Q: What does r²SCAN-D4//PBE0-D3(BJ) give for the gas-phase reaction Sr(NH2)2 → Sr(NH2) + NH2 (remark: not checked against measurements)?
A: The bond dissociation enthalpy at 298 K is 290.3 kJ/mol.

Task: estimate the r²SCAN-D4//PBE0-D3(BJ) result for the gas-phase reaction WO2Et2 → WO2Et + Et.
Answer: bond dissociation enthalpy at 298 K 291.4 kJ/mol

Task: estimate the r²SCAN-D4//PBE0-D3(BJ) result for the gas-phase reaction LaCl2(NEt2) → LaCl2 + NEt2 (remark: not checked against measurements).
Answer: bond dissociation enthalpy at 298 K 344.6 kJ/mol

Task: estimate the ωB97M(2)//PBE0-D3(BJ) result for the gas-phase reaction SnMe3(CF3) → SnMe3 + CF3.
Answer: bond dissociation enthalpy at 298 K 300.5 kJ/mol

Q: What does PBE0-D3(BJ) give for the gas-phase reaction InMe3 → InMe2 + Me (remark: not checked against measurements)?
A: The bond dissociation enthalpy at 298 K is 256.8 kJ/mol and the reaction entropy at 298 K and 1 bar is 155 J/(mol K).

Q: What does CCSD(T)//PBE0-D3(BJ) give for the gas-phase reaction Si(NMe2)3 → Si(NMe2)2 + NMe2 (remark: not checked against measurements)?
A: The bond dissociation enthalpy at 298 K is 192.0 kJ/mol.

Q: What does ωB97M(2)//PBE0-D3(BJ) give for the gas-phase reaction WCl3(OH)3 → WCl3(OH)2 + OH (remark: not checked against measurements)?
A: The bond dissociation enthalpy at 298 K is 299.0 kJ/mol.

Q: What does CCSD(T)//PBE0-D3(BJ) give for the gas-phase reaction PCl5 → PCl4 + Cl?
A: The bond dissociation enthalpy at 298 K is 230.7 kJ/mol.

Q: What does CCSD(T)//PBE0-D3(BJ) give for the gas-phase reaction BMe2(OtBu) → BMe(OtBu) + Me (remark: not checked against measurements)?
A: The bond dissociation enthalpy at 298 K is 413.1 kJ/mol.

Task: estimate the r²SCAN-D4//PBE0-D3(BJ) result for the gas-phase reaction Ni(CO)3(thf) → Ni(CO)3 + THF (thf: tetrahydrofuran) (remark: this method missed its lab check).
Answer: bond dissociation enthalpy at 298 K 53.6 kJ/mol

Task: estimate the ωB97M-V//PBE0-D3(BJ) result for the gas-phase reaction Ir(MeCp)(CO)2 → Ir(MeCp)(CO) + CO (remark: not checked against measurements; a ground state's spin is unsure).
Answer: bond dissociation enthalpy at 298 K 270.8 kJ/mol, Gibbs energy of reaction at 298 K and 1 bar 221 kJ/mol, Gibbs energy of reaction at 500 K and 1 bar 186 kJ/mol and Gibbs energy of reaction at 700 K and 1 bar 152 kJ/mol

Task: estimate the ωB97M(2)//PBE0-D3(BJ) result for the gas-phase reaction Zn(NMe2)(OH) → Zn(OH) + NMe2 (remark: not checked against measurements).
Answer: bond dissociation enthalpy at 298 K 289.3 kJ/mol

Task: estimate the r²SCAN-D4//PBE0-D3(BJ) result for the gas-phase reaction Co(CO)2(NO)(PH3) → Co(CO)2(NO) + PH3 (remark: this method missed its lab check; the functionals disagree widely; the program warned about an electronic state).
Answer: bond dissociation enthalpy at 298 K 155.4 kJ/mol

Q: What does CCSD(T)//PBE0-D3(BJ) give for the gas-phase reaction SnCl3(NEt2) → SnCl2(NEt2) + Cl?
A: The bond dissociation enthalpy at 298 K is 324.2 kJ/mol.

Task: estimate the ωB97M-V//PBE0-D3(BJ) result for the gas-phase reaction ZrCl3(NiPr2) → ZrCl3 + NiPr2 (remark: not checked against measurements).
Answer: bond dissociation enthalpy at 298 K 381.2 kJ/mol, Gibbs energy of reaction at 298 K and 1 bar 323 kJ/mol, Gibbs energy of reaction at 500 K and 1 bar 282 kJ/mol and Gibbs energy of reaction at 700 K and 1 bar 241 kJ/mol

Q: What does PBE0-D3(BJ) give for the gas-phase reaction InF2Cl → InFCl + F (remark: not checked against measurements)?
A: The bond dissociation enthalpy at 298 K is 416.0 kJ/mol and the reaction entropy at 298 K and 1 bar is 139 J/(mol K).

Q: What does PBE0-D3(BJ) give for the gas-phase reaction In(NMe2)2(OH) → In(NMe2)2 + OH (remark: not checked against measurements)?
A: The bond dissociation enthalpy at 298 K is 337.0 kJ/mol and the reaction entropy at 298 K and 1 bar is 138 J/(mol K).

Task: estimate the PBE0-D3(BJ) result for the gas-phase reaction SiF3(OMe) → SiF3 + OMe (remark: not checked against measurements).
Answer: bond dissociation enthalpy at 298 K 492.4 kJ/mol and reaction entropy at 298 K and 1 bar 165 J/(mol K)

Q: What does r²SCAN-D4//PBE0-D3(BJ) give for the gas-phase reaction CaCl2 → CaCl + Cl (remark: not checked against measurements)?
A: The bond dissociation enthalpy at 298 K is 487.6 kJ/mol.

Q: What does CCSD(T)//PBE0-D3(BJ) give for the gas-phase reaction ZnMe(OMe) → Zn(OMe) + Me (remark: the same calculation in ωB97M-V missed its lab check)?
A: The bond dissociation enthalpy at 298 K is 325.5 kJ/mol.

Task: estimate the r²SCAN-D4//PBE0-D3(BJ) result for the gas-phase reaction TeBr2 → TeBr + Br (remark: spin-orbit coupling is treated only roughly).
Answer: bond dissociation enthalpy at 298 K 203.7 kJ/mol

Task: estimate the PBE0-D3(BJ) result for the gas-phase reaction Ta(GeH3)Cl4 → TaCl4 + GeH3 (remark: not checked against measurements).
Answer: bond dissociation enthalpy at 298 K 172.1 kJ/mol and reaction entropy at 298 K and 1 bar 151 J/(mol K)

Task: estimate the r²SCAN-D4//PBE0-D3(BJ) result for the gas-phase reaction ZrCl(OH)3 → Zr(OH)3 + Cl (remark: not checked against measurements).
Answer: bond dissociation enthalpy at 298 K 498.6 kJ/mol

Q: What does ωB97M(2)//PBE0-D3(BJ) give for the gas-phase reaction NiCl2(PMe3)2 → NiCl2(PMe3) + PMe3 (remark: this method missed its lab check; far from the other functionals; a ground state's spin is unsure)?
A: The bond dissociation enthalpy at 298 K is 220.6 kJ/mol.

Q: What does PBE0-D3(BJ) give for the gas-phase reaction GaH2Br → GaHBr + H (remark: not checked against measurements)?
A: The bond dissociation enthalpy at 298 K is 310.9 kJ/mol and the reaction entropy at 298 K and 1 bar is 121 J/(mol K).

Task: estimate the r²SCAN-D4//PBE0-D3(BJ) result for the gas-phase reaction Ti(OiPr)4 → Ti(OiPr)3 + OiPr (remark: not checked against measurements).
Answer: bond dissociation enthalpy at 298 K 409.2 kJ/mol

Task: estimate the r²SCAN-D4//PBE0-D3(BJ) result for the gas-phase reaction Zn(Me-amd)2 → Zn(Me-amd) + Me-amd (Me-amd: N,N'-dimethylacetamidinato) (remark: not checked against measurements).
Answer: bond dissociation enthalpy at 298 K 336.8 kJ/mol

Task: estimate the CCSD(T)//PBE0-D3(BJ) result for the gas-phase reaction Zr(NHMe)4 → Zr(NHMe)3 + NHMe (remark: not checked against measurements).
Answer: bond dissociation enthalpy at 298 K 382.7 kJ/mol

Q: What does ωB97M(2)//PBE0-D3(BJ) give for the gas-phase reaction NbF4 → NbF3 + F (remark: not checked against measurements; a ground state's spin is unsure)?
A: The bond dissociation enthalpy at 298 K is 552.4 kJ/mol.

Task: estimate the ωB97M-V//PBE0-D3(BJ) result for the gas-phase reaction Sc(MeCp)3 → Sc(MeCp)2 + MeCp (remark: not checked against measurements).
Answer: bond dissociation enthalpy at 298 K 291.5 kJ/mol, Gibbs energy of reaction at 298 K and 1 bar 226 kJ/mol, Gibbs energy of reaction at 500 K and 1 bar 181 kJ/mol and Gibbs energy of reaction at 700 K and 1 bar 136 kJ/mol

Q: What does PBE0-D3(BJ) give for the gas-phase reaction Zn(NH2)2 → Zn(NH2) + NH2 (remark: not checked against measurements)?
A: The bond dissociation enthalpy at 298 K is 342.8 kJ/mol and the reaction entropy at 298 K and 1 bar is 153 J/(mol K).

Q: What does ωB97M-V//PBE0-D3(BJ) give for the gas-phase reaction GaMe2(NH2) → GaMe(NH2) + Me (remark: not checked against measurements)?
A: The bond dissociation enthalpy at 298 K is 322.6 kJ/mol, the Gibbs energy of reaction at 298 K and 1 bar is 275 kJ/mol, the Gibbs energy of reaction at 500 K and 1 bar is 242 kJ/mol and the Gibbs energy of reaction at 700 K and 1 bar is 208 kJ/mol.